Simulation summary

LaSc2Mg9 (R-3m) | r2SCAN | mean Bader basin volume (La) 30.6 Å³ | mean Bader basin volume (Sc) 19.4 Å³ | mean Bader basin volume (Mg) 18.5 Å³
NiCr3(SO4)6 (R3) | r2SCAN+U | field gradient Vzz (Ni) -0.195 ×10²¹ V/m² | field gradient's asymmetry (Ni) 0.00 | quadrupole coupling size (Ni) 0.765 MHz | highest NQR line (Ni) 0.382 MHz
LaCuAu4Al2 (R-3m) | r2SCAN | electrons per atom (filled shells, La 5d) 2.1 | band centre from the Fermi level (filled shells, La 5d) -2.47 eV | electrons per atom (filled shells, La 4f) 0.2 | band centre from the Fermi level (filled shells, La 4f) -2.21 eV | electrons per atom (filled shells, Cu 3d) 9.8 | band centre from the Fermi level (filled shells, Cu 3d) -2.78 eV
CuAu4Zn3 (I4/mmm) | r2SCAN | nearest neighbours (Au–Zn) 2.70 Å | nearest neighbours (Cu–Au) 2.71 Å